Simulation summary

Q: What does MACE-MPA-0 (machine-learned potential) give for As$_{7}$Mg$_{4}$P [P1, No. 1]?
A: The transverse speed of sound in a polycrystal is 2.125 km/s and the elastic Debye temperature is 237.7 K.

Task: estimate the r²SCAN+D3(BJ) result for neutral antisite Ga on the Se sublattice (Ga$_\text{Se}$) (site 3 of 4) in a sheet of GaIn$_{7}$Se$_{8}$ (supercell of 32 atoms).
Answer: calculated gap between filled and empty levels 0.000 eV